Calculated properties

formula & symmetry & case & method & remark & result \\
\hline
rhombohedral LaFClI & No. 160 & -0.75% (0001) biaxial strain & r2SCAN+D3(BJ) & - & lowest zone-centre optic mode frequency (negative when imaginary) 80.39 cm-1 \\
triclinic C2ClNO & No. 2 & pressure: 3 GPa & HSE06+D3(BJ) & - & V/N 14.5 Å3/atom \\
monoclinic Sb2AsS2 & No. 12 & - & r2SCAN+SOC & - & calculated bandgap energy 0.34 eV \\
tetragonal Hf4RhIn & No. 123 & +1.2% (001) biaxial strain & HSE06 & - & density of states N(E) averaged over approximately E_F ± 0.2 eV 0.494 states/eV per atom; E_strain 1.418 meV/atom; average in-plane stress (tensile positive) 1.244 GPa \\
MgTiGa2 & P4/mmm & +1.6% uniaxial strain along [001] & AM05 & without LO-TO splitting & highest phonon wavenumber at q = 0 (without LO–TO splitting) 329 cm-1 \\
Mg3ZnO4 & Pm-3m & at 15 GPa & HSE06 & - & calculated bandgap energy 4.65 eV \\
trigonal MgCd3Se2Te2 & No. 156 & pressure: 8 GPa & LDA & - & V/N 26.5 Å3/atom \\
hexagonal LaCu2Sn3 & No. 191 & - & HSEsol & - & single-crystal elastic constant C11 103.3 GPa; single-crystal elastic constant C12 65.82 GPa; single-crystal elastic constant C13 45.37 GPa; single-crystal elastic constant C33 156.0 GPa; single-crystal elastic constant C44 -1.03 GPa \\